Computed values

compound & symmetry & case & theory & remark & result \\
\hline
N at the (10-12)[1-210] symmetric tilt grain boundary in hcp Ru & - & interstitial solute, N/A = 2.92 nm⁻² & r²SCAN & - & nearest-neighbour N–Ru spacing (minimum) 1.95 Å; Bader charge of the N solute -1.02 e; change in grain boundary normal expansion with respect to the clean boundary 0.19 Å \\
CH3C(O)NCH2* + O* → CH3C(O)NCH* + OH* step on the (111) surface of Ni & - & - & harmonic transition-state theory on rev-vdW-DF2 & this method missed its lab check on barriers & log10 k_fwd (s⁻¹ per site, unit coverages) at 200 °C 0.0; log10 k_fwd (s⁻¹ per site, unit coverages) at 300 °C 2.4; log10 k_fwd (s⁻¹ per site, unit coverages) at 400 °C 4.0; log10 of the site-normalized backward rate constant in s⁻¹ at unit coverages, 300 °C 4.1 \\
diffusion of the interstitial O along the Σ3 (111)[1-10] symmetric tilt grain boundary in CsCl-type IrAl & - & - & GGA-PBEsol & not checked against measurements & segregation energy referenced to the identical defect in bulk IrAl (negative values favor segregation) -2.34 eV \\
Ni2Al3 & P-3m1 & off-center F on Ni's site & PBEsol + defect scattering theory & not checked against measurements & Tr(Δρ0)/(3c) (c → 0) 23.8 μΩ cm per at.% \\
the reaction Si2H6* + F* → SiH3SiH2* + HF* on Si-terminated hexagonal MoSi2(10-11) & - & - & harmonic transition-state theory on r2SCAN+rVV10//rev-vdW-DF2 & the same calculation in rev-vdW-DF2 missed its lab check on barriers; a bond is so stretched that an adsorbate may be little more than its pieces & log10 of the site-normalized backward rate constant in s⁻¹ at unit coverages, 300 °C 1.2 \\
amorphous Si3N4 with surface densities of 4.3 NH2 and 4.3 NH per nm² & - & MoCl5 adsorbed on a full inhibitor layer of pinacolborane (bound by HBpin + H* → BC6H12O2* + H2; 1.7 per nm²), less one molecule per cell,, surface cell area 1.16 nm², p = 10 Pa & transition-state theory on optB88-vdW//r2SCAN+rVV10 & not checked against measurements; one patch of a glass that a learned potential made; the slab has a lower form; with estimated vibrations & log10(θ) at adsorption-desorption equilibrium for the intact molecule, 400 °C, reactions ignored -3.0 \\
charge-compensated Ba-doped tetragonal Hf0.5Zr0.5O2 (P42/nmc) with Ba on 6.25% of cation sites and vacancies on 3.12% of O sites & - & zero stress, one Hf15Zr15Ba2O62 special quasirandom structure (SQS) & HSE06 on r2SCAN+rVV10 geometries & not checked against measurements; the tetragonal cell is distorted, and is tetragonal only on average & computed electronic band gap (counting any defect levels) 5.53 eV \\
otherwise clean Si0.75Ge0.25(001)-2×1 with its in-plane lattice constant fixed to that of Si (strain −1.0%) & - & reaction H* + H* → H2(g) (recombinative desorption) at neighbouring atoms of two dimers in one row (Si-H and Si-H), surface supercell of 2.36 nm² & transition-state theory on RPBE//r2SCAN+rVV10 & r2SCAN+rVV10 missed its lab check on barriers; one random arrangement of the alloy & log10 k (k in s⁻¹) at 400 °C 0.6; log10 k (k in s⁻¹) at 600 °C 3.6; log10 k (k in s⁻¹) at 800 °C 5.4; log10 k (k in s⁻¹) at 1000 °C 6.7 \\